orthorhombic NaMgHBr₂ (No. 47), at 1.5 GPa; GGA-PBEsol; largest H–ligand distance in the first coordination shell: 1.830 Å; relative volume variation: -4.205 %
gamma-TiFeH₂ (No. 65), -1.6% biaxial strain in the (001) plane; GGA-PBE; largest H–ligand distance in the first coordination shell: 1.955 Å; out-of-plane strain normal to (001): 1.334 %
CsHSO4 (P21/c), -1.6% uniaxial strain along [100]; GGA-PBEsol; largest H–ligand distance in the first coordination shell: 1.077 Å; ⟨ε⊥⟩: 0.372 %
monoclinic sodium hydroxide, -2% biaxial strain in the (001) plane; GGA-PBEsol; largest H–ligand distance in the first coordination shell: 0.977 Å; out-of-plane strain normal to (001): 0.996 %
HInO2 (Pmn21), -2.4% biaxial strain in the (001) plane; GGA-PBE; largest H–ligand distance in the first coordination shell: 1.055 Å; out-of-plane strain normal to (001): 1.968 %
α-HGaO₂ (No. 62), -0.75% uniaxial strain along [010]; GGA-PBEsol; largest H–ligand distance in the first coordination shell: 1.043 Å; ⟨ε⊥⟩: 0.185 %
BaTiTe2H2 (Pmm2); GGA-PBE; largest H–ligand distance in the first coordination shell: 2.070 Å
monoclinic Hf₂ZrTi₃H₆ (No. 6), +1.2% uniaxial strain along [001]; GGA-PBE; largest H–ligand distance in the first coordination shell: 2.411 Å; ⟨ε⊥⟩: -0.345 %
orthorhombic HFeS₂ (No. 63), at 12 GPa; GGA-PBEsol (remark: doubtful); largest H–ligand distance in the first coordination shell: 1.574 Å; relative volume variation: -8.510 %
monoclinic Cs₂LiGaH₄F₂ (No. 12), -1% uniaxial strain along [001]; GGA-PBEsol; largest H–ligand distance in the first coordination shell: 1.722 Å; ⟨ε⊥⟩: 0.087 %
HCoSe2 (Cmcm); r²SCAN; largest H–ligand distance in the first coordination shell: 1.750 Å
monoclinic H₂MnO₂ (No. 12), -1% uniaxial strain along [100]; rev-vdW-DF2; largest H–ligand distance in the first coordination shell: 0.980 Å; ⟨ε⊥⟩: 0.313 %
monoclinic PdN₆H₁₂O₄ (No. 12), +3.6% biaxial strain in the (001) plane; r2SCAN+rVV10; largest H–ligand distance in the first coordination shell: 1.018 Å; out-of-plane strain normal to (001): -2.983 %
PHF2 (P212121), at 6 GPa; r2SCAN+D3(BJ); largest H–ligand distance in the first coordination shell: 1.390 Å; relative volume variation: -20.12 %
β-divanadium hydride (No. 12), +3% biaxial strain in the (001) plane; GGA-PBE; largest H–ligand distance in the first coordination shell: 1.799 Å; out-of-plane strain normal to (001): -2.661 %
orthorhombic CoSnH₃ (No. 63), -1.5% uniaxial strain along [001]; PBE+D3(BJ); largest H–ligand distance in the first coordination shell: 1.630 Å; ⟨ε⊥⟩: 0.269 %